First-principles data

When Zr on Ga's site in alpha-Ga2O3 (R-3c) (charge +1) is calculated with DFT (r2SCAN), the displacement of Zr from the lattice site is 0.06 Å.